adsorbed Zn monomer on Ge(100)-(2×1) with one H at each end of every surface dimer | transition-state theory on rev-vdW-DF2 with r2SCAN+rVV10's prefactor (remark: the same calculation in r2SCAN+rVV10 missed its lab check on barriers) | adatom hop rate per path along the easy diffusion direction at 25 °C: 1.2e+11 s⁻¹
otherwise H-covered Si(001)-2×1, band of the bend of GeH bonded to Ge and two Si (2 modes per cell) at the reacting site after the step GeH4(g) → GeH3* + H* (at the two atoms of one dimer (bare Ge and bare Ge)), 2.4 nm² cell | rev-vdW-DF2 (remark: not checked against measurements; the product may have lower forms) | infrared band strength per cell for out-of-plane polarisation: 0.5 km/mol
MgO (magnesium oxide), N_O, spin state with total moment 1 μB for defect charge 0 and 0 μB for defect charge -1 | HSE06 (remark: the carrier changes its orbital on the way; from an extrapolated curve; such barriers missed their lab check, and real ones can be far lower) | classical hole capture barrier at charge -1 from the configuration coordinate diagram: 0.28 eV
O/Hf(0001) (single adatom) | RPBE (remark: not checked against measurements; the slab's magnetism may be an artefact) | energy of adsorption from the free atom (negative for stable adsorption): -8.548 eV
amorphous oxide of In and Ga in the atomic ratio 1:5, O atom (bonded to 1 In and 2 Ga; 3.83 Å from the defect) at an O vacancy holding one H (charge +1; as H on metal; the missing O was bonded to 3 Ga; nearest metals Ga at 1.8 Å, Ga at 2.0 Å, Ga at 2.1 Å, Ga at 3.1 Å and Ga at 3.6 Å) | r²SCAN (remark: not checked against measurements; a learned potential made the glass; without the cell's charged background, about 0.2 eV higher per unit of positive charge; with the core hole its sign may differ) | O 1s binding energy shift in the initial-state approximation, relative to the O mean in the pristine film: -0.44 eV | initial-state contribution to the O 1s binding energy shift, referenced to the same atom with no defect present: -0.01 eV
shorted capacitor of monoclinic (P21/c) ZrO2 (001) between Ni(001) electrodes, 8 cation planes thick, clamped to the polar phase's lattice, twofold axis a along the polar phase's long axis, fcc Ni strained to fit the film, abrupt single-domain model, planes counted from an interface, mean of both sides | r2SCAN+rVV10 (remark: not checked against measurements) | PDOS of cation plane 1 at the Fermi level: 0.058 per eV per cation | PDOS of cation plane 2 at the Fermi level: 0.0022 per eV per cation | PDOS of cation plane 3 at the Fermi level: 0.00015 per eV per cation | PDOS of cation plane 4 at the Fermi level: 8e-06 per eV per cation
(21-31) twin boundary in hcp Ru with Zn solute, on the Ru site under the strongest compression, 1 solute/0.93 nm² | r²SCAN (remark: this method missed its lab check) | segregation energy relative to a substitutional site in bulk Ru (negative = favorable segregation): -0.33 eV
tetragonal SnO2 (P42/mnm) doped with 5.7×10²⁰ cm⁻³ Se (1.04% of the O sites), dopants neutral and periodically arranged, cell fixed at undoped r2SCAN, Wyckoff site symmetry m, no SOC | r²SCAN (remark: not checked against measurements; another form is close in energy, and other methods may prefer it) | number of free carriers each dopant contributes to the host bands: 0.00
2H-tungsten diselenide, Re_W-V_Se associate, 2H polytype, at the measured lattice, charge -1, atom: Re with 5 Se at 2.47 to 2.50 Å, part of the defect | PBEsol ΔSCF on r2SCAN geometries (remark: such values missed their lab check, which had only other elements; the frozen core may make Re's shifts too large) | Re 4f core-level binding energy shift relative to substitutional Re on the W site in charge state +1: -1.60 eV
Co2Si (dicobalt silicide) in Pnma, disorder due to antisite defects, degree of long-range order 0.91 on a scale from 0 (random) to 1 (ordered), ferromagnetic initial guess | GGA-PBEsol | shortest Si–Si distance: 2.37 Å | smallest separation between any silicon atom and its nearest cobalt neighbour: 2.19 Å | shortest Co–Co distance: 2.27 Å
Ir in Fm-3m, free-standing 3.11 nm thick (111) film, 14 atomic layers, with 7.8 N atoms/nm² adsorbed in an ordered layer on the top face, 300 K, current along [10-1] | PBEsol on rescaled r2SCAN geometries (remark: not checked against measurements) | ballistic conductance divided by width (G_b/W): 58.9 G₀/nm | ballistic conductance normalised to cross-sectional area: 1.47 ×10¹⁵ S/m² | ballistic conductance per unit area relative to bulk: 0.721 | conductivity ratio σ/σ_bulk assuming equal, constant relaxation times: 0.526 | ballistic conductance ratio G/G_clean (same crystallographic direction): 0.839
GaN (gallium nitride), S_N-Sn_Ga associate, total magnetic moment 0 μB for q = +2 and 1 μB for q = +1, metastable configuration at q = +2 | r²SCAN (remark: the pair isn't bound at some charges; from an extrapolated curve; such values missed their lab check) | Franck–Condon relaxation energy in charge state +1 after a vertical transition from charge state +2: 0.68 eV | Huang–Rhys factor for lattice relaxation after the charge-state change +2 → +1, evaluated in charge state +1: 26